When Hf2Co4Ga3 [C2/m] is calculated with r2SCAN, the 5d-projected electron count per Hf site in the occupied bands is 3.2, the hafnium 5d band centre (filled states only, Fermi level at zero) is -2.85 eV, the 3d-projected electron count per Co site in the occupied bands is 7.9, the cobalt 3d band centre (filled states only, Fermi level at zero) is -2.15 eV, the 4s-projected electron count per Ga site in the occupied bands is 1.1 and the gallium 4s band centre (filled states only, Fermi level at zero) is -7.56 eV.
When Cr3VAs4 [P2/m, #10] is calculated with r2SCAN, the 4p-projected electron count per As site in the occupied bands is 3.8 and the arsenic 4p band centre (filled states only, Fermi level at zero) is -3.50 eV.